First-principles data

r2SCAN meta-GGA run on polar orthorhombic (Pca21) ZrO2 with Ti on 12.5% of the cation sites, stress-free, one quasi-random Zr28Ti4O64 cell (remark: not checked against measurements) finished: mean optical dielectric constant = 5.22
HSE06 hybrid DFT run on tetragonal P42/nmc HfO2, cell relaxed to zero stress (remark: not checked against measurements) finished: mean optical dielectric constant = 4.47
DFT-LDA run on monoclinic (P21/c) ZrO2 with La on 6.25% of the cation sites and Mo on 3.12% of the cation sites, stress-free, one quasi-random Zr29La2MoO64 cell (remark: not checked against measurements) finished: mean optical dielectric constant = 5.44
DFT-LDA run on monoclinic (P21/c) ZrO2 with Y on 6.25% of the cation sites, Ce on 3.12% of the cation sites and compensating vacancies on 1.56% of the O sites, stress-free, one quasi-random Zr29Y2CeO63 cell (remark: not checked against measurements) finished: mean optical dielectric constant = 5.30
DFT (PBEsol) run on polar orthorhombic Hf0.75Zr0.25O2 (space group 29) with cation-site La at 12.5% and compensating O vacancies on 3.12% of the O sublattice, relaxed lattice parameters and positions (zero stress), one Hf21Zr7La4O62 SQS, no configurational averaging (remark: not checked against measurements) finished: mean optical dielectric constant = 5.14
DFT-LDA run on P21/c monoclinic Hf0.5Zr0.5O2 with cation-site La (6.25%) and anion-site F (3.12%), relaxed lattice parameters and positions (zero stress), one Hf15Zr15La2O62F2 SQS, no configurational averaging (remark: not checked against measurements) finished: mean optical dielectric constant = 5.05
r²SCAN+rVV10 run on tetragonal polymorph of HfO2 (P42/nmc) with 3.12% of its cation sites taken by Sc and 3.12% by Ta, relaxed lattice parameters and positions (zero stress), one Hf30ScTaO64 SQS, no configurational averaging (remark: not checked against measurements; the cell is held, and may deform if free) finished: mean optical dielectric constant = 4.78
HSE06 hybrid DFT run on P42/nmc-phase Hf0.5Zr0.5O2 with 6.25% Y cation substitution, charge-compensated by vacancies on 1.56% of O sites, plus uncompensated vacancies on another 3.12% of O sites, relaxed lattice parameters and positions (zero stress), one Hf15Zr15Y2O61 SQS, no configurational averaging (remark: not checked against measurements) finished: mean optical dielectric constant = 4.84
r2SCAN meta-GGA run on Hf0.5Zr0.5O2:Al,Ga (P21/c monoclinic), Al on 6.25% and Ga on 6.25% of cation sites, compensating vacancies on 3.12% of O sites, relaxed lattice parameters and positions (zero stress), one Hf14Zr14Al2Ga2O62 SQS, no configurational averaging (remark: not checked against measurements) finished: mean optical dielectric constant = 4.53
DFT (PBEsol) run on monoclinic P21/c ZrO2 with 12.5% cation-site Gd doping and 3.12% of O sites vacant for charge compensation, relaxed lattice parameters and positions (zero stress), one Zr28Gd4O62 SQS, no configurational averaging (remark: not checked against measurements) finished: mean optical dielectric constant = 5.14
r²SCAN+rVV10 run on monoclinic ZrO2 (P21/c) with compensating vacancies on 3.12% of the O sites and 12.5 cat.% Al successively filling adjacent cation planes perpendicular to the b axis of the polar phase, σ = 0, Zr28Al4O62 supercell (remark: not checked against measurements; the monoclinic phase is strongly distorted) finished: mean optical dielectric constant = 4.60
r²SCAN+rVV10 run on t-phase ZrO2 (space group P42/nmc) with 6.25 cation% Ce, lattice-matched to the polar phase's (001) plane under -1% biaxial strain, own minimum-energy orientation, cation disorder from a single Zr30Ce2O64 SQS (remark: not checked against measurements) finished: mean optical dielectric constant = 5.23
DFT-LDA run on HfO2 with the monoclinic P21/c structure, N incorporated on 3.12% of anion sites, O-site vacancies (1.56%) providing charge compensation, σ = 0, Hf32O61N2 supercell (remark: not checked against measurements) finished: mean optical dielectric constant = 5.06
DFT (PBEsol) run on tetragonal (P42/nmc) HfO2:Er with Er at a cation-site fraction of 6.25% and compensating V_O at an O-site fraction of 1.56%, lattice-matched to the polar phase's (001) plane under -2% biaxial strain, own minimum-energy orientation, cation disorder from a single Hf30Er2O63 SQS (remark: not checked against measurements) finished: mean optical dielectric constant = 5.15
DFT-LDA run on ZrO2:La,Ga (P21/c monoclinic), La on 3.12% and Ga on 3.12% of cation sites, compensating vacancies on 1.56% of O sites, relaxed lattice parameters and positions (zero stress), one Zr30LaGaO63 SQS, no configurational averaging (remark: not checked against measurements) finished: mean optical dielectric constant = 5.26
r²SCAN+rVV10 run on In-Nb co-doped m-ZrO2 (P21/c), 12.5 cat% In and 12.5 cat% Nb, relaxed lattice parameters and positions (zero stress), one Zr24In4Nb4O64 SQS, no configurational averaging (remark: not checked against measurements) finished: mean optical dielectric constant = 5.03
r²SCAN+rVV10 run on t-phase HfO2 (space group P42/nmc) with 12.5 cation% Ti, lattice-matched to the polar phase's (001) plane under -2% biaxial strain, own minimum-energy orientation, cation disorder from a single Hf28Ti4O64 SQS (remark: not checked against measurements; the tetragonal cell is distorted, and is tetragonal only on average) finished: mean optical dielectric constant = 4.88
r²SCAN+rVV10 run on t-phase Hf0.5Zr0.5O2 (space group P42/nmc) with 37.5 cation% Ti, relaxed lattice parameters and positions (zero stress), one Ti12Hf10Zr10O64 SQS, no configurational averaging (remark: not checked against measurements; the tetragonal cell is distorted, and is tetragonal only on average) finished: mean optical dielectric constant = 5.45
DFT-LDA run on monoclinic P21/c Hf0.5Zr0.5O2 with 6.25% cation-site Mn doping and 3.12% of O sites vacant for charge compensation, relaxed lattice parameters and positions (zero stress), one Hf15Zr15Mn2O62 SQS, no configurational averaging (remark: not checked against measurements) finished: mean optical dielectric constant = 5.18
HSE06 hybrid DFT run on polar orthorhombic (Pca21) ZrO2 with Sm on 18.8% of the cation sites and compensating vacancies on 4.69% of the O sites, stress-free, one quasi-random Zr26Sm6O61 cell (remark: not checked against measurements; the polar phase is strongly distorted) finished: mean optical dielectric constant = 4.50
DFT (PBEsol) run on tetragonal (P42/nmc) Hf0.5Zr0.5O2 with Al on 6.25% of the cation sites and compensating vacancies on 1.56% of the O sites, clamped to the polar phase's (001) plane at 0% biaxial strain, in its own lowest orientation, one quasi-random Hf15Zr15Al2O63 cell (remark: not checked against measurements; the tetragonal cell is distorted, and is tetragonal only on average) finished: mean optical dielectric constant = 5.13
r²SCAN+rVV10 run on ZrO2 (polar orthorhombic, No. 29) doped with Zn and Mo on 3.12% and 3.12% of the cation sites respectively, relaxed lattice parameters and positions (zero stress), one Zr30ZnMoO64 SQS, no configurational averaging (remark: not checked against measurements) finished: mean optical dielectric constant = 5.17
r²SCAN+rVV10 run on t-phase ZrO2 (space group P42/nmc) with 12.5 cation% Ce, relaxed lattice parameters and positions (zero stress), one Zr28Ce4O64 SQS, no configurational averaging (remark: not checked against measurements) finished: mean optical dielectric constant = 5.36
DFT-LDA run on tetragonal (P42/nmc) phase of HfO2 with cation-site Gd on 3.12% of cation sites and anion-site F on 1.56% of anion sites, relaxed lattice parameters and positions (zero stress), one Hf31GdO63F SQS, no configurational averaging (remark: not checked against measurements; the cell is held, and may deform if free) finished: mean optical dielectric constant = 5.17